First-principles data

Formula  Symmetry  Method  Result
hexagonal LaRh$_6$Sn$_3$Si  P$\bar{6}$m2  r2SCAN meta-GGA  calculated energy gap 0.0 eV
1T-TiSeS  P3m1  r2SCAN+rVV10  Ti 3d contribution to N(E$_F$) in states per eV per Ti atom 0.22; Se 4p contribution to N(E$_F$) in states per eV per Se atom 0.045; S 3p contribution to N(E$_F$) in states per eV per S atom 0.049
triclinic C$_6$H$_9$ClN$_4$O$_5$  P$\bar{1}$  r2SCAN+rVV10  conduction-band effective mass at 17° from [1$\bar{1}$0] 2.2 m_0; conduction-band effective mass at 17° from [111] 9.4 m_0; electron m* at 16° relative to the a–b plane normal 18 m_0
monoclinic Sc$_2$TiTaN$_4$  P2/m  r2SCAN meta-GGA  average Sc Bader charge 1.77 e; average Ti Bader charge 1.83 e; average Ta Bader charge 2.18 e; average N Bader charge -1.89 e
cubic Cs$_3$(NH$_3$)$_4$F$_3$  I$\bar{4}$3d  r2SCAN shifted to the HSE06 gap  direct optical absorption onset E$_{onset}$ at 10 μm⁻¹ 8.15 eV; coefficient of direct absorption for 589 nm light 0.00 per μm; limiting efficiency of a 0.5-micrometre-thick solar cell based on the direct absorption spectrum 0.0 %
monoclinic Cu$_3$Ag  C2/m  r2SCAN meta-GGA  enthalpy of formation 0.1 eV/atom
tetragonal Y$_2$ScCBi  P4/mmm  r2SCAN meta-GGA  (ρλ)_max (worst transport axis) 19.5 ×10⁻¹⁶ Ω m²
CaPt2Au4  I4/mmm  r2SCAN meta-GGA  volume-specific absorption cross-section σ$_{abs}$/V of a small sphere in H₂O (400–700 nm) 20 μm²/μm³; volume-specific absorption cross-section σ$_{abs}$/V of a small sphere in H₂O (700–1350 nm) 4.8 μm²/μm³
cubic YAgGe  F$\bar{4}$3m  r2SCAN meta-GGA  enthalpy of formation -0.5 eV/atom
Mg2PdPt3Si4  P-4m2  r2SCAN meta-GGA  average Mg Bader charge 1.66 e; average Pd Bader charge -0.66 e; average Pt Bader charge -2.10 e; average Si Bader charge 0.91 e
Ca2YSbO6  Pc  r2SCAN shifted to the HSE06 gap  long-wavelength refractive index 1.87; electronic contribution to the dielectric constant 3.50; optical constant n at 589 nm 1.90; zero-frequency electronic birefringence Δn(0) 0.032; Δn(589 nm) 0.033; V-number 48
Ni2PdGe4  R-3m  r2SCAN meta-GGA  ε$_1$ at 633 nm -2.3; imaginary part of the dielectric constant at a wavelength of 633 nm 18